r2SCAN+D3(BJ)-ATM predicts that monoclinic indium gallium aluminum phosphide InGa$_3$Al$_2$P$_6$ (C2, no. 5) (remark: doubtful) has an electron band mass of 0.37 mₑ. WC predicts that tetragonal lithium silver chloride LiAg$_3$Cl$_4$ (I$\bar{4}$2m, no. 121) has an electron band mass of 0.38 mₑ. optB88-vdW predicts that a sheet of Mg2SeI2 (R-3m) (2 layers) has an electron band mass of 0.32 mₑ. rev-vdW-DF2 gives triclinic Cl$_2$NbSe$_2$ (P$\bar{1}$, no. 2) an electron band mass of 1.22 mₑ. r2SCAN+D3(BJ) predicts that a nanosheet of rhombohedral ordered GaSe$_{0.5}$S$_{0.5}$ (R3m, no. 160) (3 layers) has an electron band mass of 0.42 mₑ. r2SCAN+SOC predicts that monoclinic AgAuK$_2$SSe (Cm, no. 8) has an electron band mass of 0.25 mₑ. r²SCAN gives monoclinic barium tantalum oxide Ba$_2$Ta$_2$O$_7$ (C2/m, no. 12) an electron band mass of 0.54 mₑ. PBEsol predicts that Ag2SiS3 (Cmc21) has an electron band mass of 0.20 mₑ. PBEsol predicts that In2GaAl2Sb5 (I-4m2) (remark: doubtful: the gap is so narrow that the bands may be inverted) has an electron band mass of 0.02 mₑ. LDA gives hexagonal barium gallium oxide BaGa$_4$O$_7$ (P6$_3$/m, no. 176) an electron band mass of 0.30 mₑ. r²SCAN predicts that Ba2Bi2LiAgS2Se4 (Amm2) has an electron band mass of 0.35 mₑ. EV93 predicts that trigonal MgPb$_2$S$_2$Se (P3m1, no. 156) has an electron band mass of 0.32 mₑ. LDA predicts that monoclinic Cd$_2$PbSeTe$_2$ (Cm, no. 8) has an electron band mass of 0.30 mₑ. OFR2 predicts that a nanosheet of monoclinic tin platinum oxide SnPtO$_4$ (C2/m, no. 12) (1 layer) has an electron band mass of 0.64 mₑ. OFR2 predicts that tetragonal ordered NbCoSi$_{0.5}$Ge$_{0.5}$ (P$\bar{4}$m2, no. 115) has an electron band mass of 0.25 mₑ. vdW-DF-cx predicts that a nanosheet of hexagonal tungsten ditelluride (P$\bar{6}$m2, no. 187) (3 layers) (remark: doubtful) has an electron band mass of 0.53 mₑ. HSE03 predicts that monoclinic mercury nitride HgN$_2$ (C2/m, no. 12) has an electron band mass of 0.14 mₑ. LDA predicts that Ag2Al2SSe3 (C2) has an electron band mass of 0.15 mₑ. SOGGA predicts that tetragonal lithium copper chloride LiCu$_3$Cl$_4$ (I$\bar{4}$2m, no. 121) has an electron band mass of 0.31 mₑ. r²SCAN gives orthorhombic rubidium potassium platinum telluride RbKPtTe$_2$ (Imm2, no. 44) (remark: doubtful) an electron band mass of 0.43 mₑ. optB88-vdW gives orthorhombic ordered Cd$_{0.25}$Mg$_{0.75}$Te (Pmm2, no. 25) an electron band mass of 0.15 mₑ. HISS predicts that monoclinic SSb$_6$Se$_3$Te$_5$ (Cm, no. 8) has an electron band mass of 0.18 mₑ. PBEsol predicts that Zn3Cd3SeSTe4 (Cm, #8) has an electron band mass of 0.07 mₑ. GLLB-SC gives Mg2Cd2SeTe3 (Amm2) an electron band mass of 0.17 mₑ.